With DFT (r2SCAN), we obtain for orthorhombic Ni$_2$PdSe$_4$ (No. 65) a density of states within about 0.4 eV of the Fermi level of 0.619 states/eV per atom and a highest zone-centre vibration of the computed cell of 244.0 cm⁻¹.